First-principles data

WF6 adsorbate on dimerized Si0.5Ge0.5(100), 2×1 reconstruction, every dimer atom carrying exactly one Cl, molecular adsorption, coverage 0.82 nm⁻²
functional: r2SCAN+rVV10
remark: one random arrangement of the alloy
shortest nonbonded distance from adsorbate W to surface Cl: 3.97 Å
largest change in W-F bond length on adsorption: 0.007 Å